First-principles data

r2SCAN gives a (110)-oriented Nb4NiGe surface (P4/mcc) (ISPIN = 1) a surface energy of 2.7 J/m².
r²SCAN+rVV10 gives the (22-1) surface of CaZn2Te3 (Cc) a surface energy of 0.4 J/m².